Q: What does DFT-r2SCAN give for CsSc3O5 (#38)?
A: The volumetric mass density is 4.13 g/cc and the cohesive energy is 6.37 eV per atom.

Q: What does DFT-r2SCAN give for CuTi8N7 (#212)?
A: The formation energy is -1.57 eV per atom.

Q: What does r²SCAN+rVV10 give for InGaI4(210) (#52)?
A: The surface formation energy is 0.18 J/m2.

Task: estimate the DFT-r2SCAN result for SrGe2(01-11) (#164).
Answer: work function 3.72 eV